DFT results

crystal & space group & theory & result \\
\hline
Li6H5F & C2/m & r²SCAN & avg. Bader charge (Li) 0.88 e; avg. Bader charge (H) -0.86 e; avg. Bader charge (F) -0.96 e \\
orthorhombic MgPd$_6$Au$_5$ & Cmmm & r²SCAN & bare plasma frequency ω$_{pl}$ 5.22 eV; rms electron group velocity at E$_F$ 7.87 ×10⁵ m/s; figure of merit ρ$_{0λ}$ 15.4 ×10⁻¹⁶ Ω m²; minimum plasma energy ħω_p 5.16 eV; largest principal value of ω$_p$ 5.33 eV; figure of merit ρλ along the optimal transport axis 15.0 ×10⁻¹⁶ Ω m² \\
cubic Ra$_2$SmBiO$_6$ & Fm$\bar{3}$m & r²SCAN & E$_f$ -2.57 eV/atom \\
monoclinic Cs$_2$NaLi$_3$As$_2$ & Pm & r2SCAN+rVV10 & E_above_hull 28 meV/atom; crystal binding energy relative to isolated atoms 2.35 eV/atom; calculated density 3.40 g/cm³ \\